DFT results

We ran DFT-r2SCAN on a substitutional Ni impurity at the Cu site (site 2 of 3) in Y6CoCu5 (space group No. 12) (substituted fraction x = 1/10) and found that its a is 8.399 Å, its cell parameter along the b axis is 14.57 Å, its lattice parameter c is 4.855 Å, its average bond length at the dopant site (8 nearest neighbors) is 2.940 Å and its per-atom volume change ΔV/V0 is -0.691 %.
We ran DFT-r2SCAN on a two-dimensional structure of FePd2O6 and found that its a is 5.209 Å and its vertical distance between the top and bottom atoms is 1.924 Å.
We ran DFT-r2SCAN on Ru substituting for In in InGaS3 (space group P61) (1 in 6) and found that its a is 6.750 Å, its lattice parameter c is 17.99 Å, its average bond length at the dopant site (5 nearest neighbors) is 2.350 Å and its per-atom volume change ΔV/V0 is -1.067 %.
We ran DFT-PBEsol on a substitutional Be impurity at the Ni site in Cu3Au-type PtNi3 (substituted fraction x = 1/24) and found that its a is 3.593 Å, its average bond length at the dopant site (12 nearest neighbors) is 2.521 Å and its per-atom volume change ΔV/V0 is -0.664 %.
When a substitutional Ta impurity at the Rh site in CsCl-type RhIn (6.25% Ta doping) is calculated with DFT-r2SCAN, the a is 3.217 Å, the average bond length at the dopant site (8 nearest neighbors) is 2.849 Å and the per-atom volume change ΔV/V0 is 1.239 %.
We ran DFT-PBEsol on Cd substituting for Cu in Cu6SnWSe8 (space group I-4m2) (1 in 12) and found that its a is 7.997 Å, its lattice parameter c is 11.29 Å, its average bond length at the dopant site (4 nearest neighbors) is 2.622 Å and its per-atom volume change ΔV/V0 is 2.894 %.
We ran DFT-r2SCAN on a substitutional Cl impurity at the C site in alpha-Ta2C (11.1% Cl doping) and found that its a is 3.143 Å, its lattice parameter c is 4.955 Å, its average bond length at the dopant site (6 nearest neighbors) is 2.354 Å and its per-atom volume change ΔV/V0 is 2.359 %.
We ran DFT-r2SCAN on ZrRuRhGa (space group No. 216) and found that its a is 6.264 Å, its density ρ is 9.860 g/cm^3, its nearest-neighbor distance averaged over all atoms is 2.713 Å and its min. internuclear distance is 2.713 Å.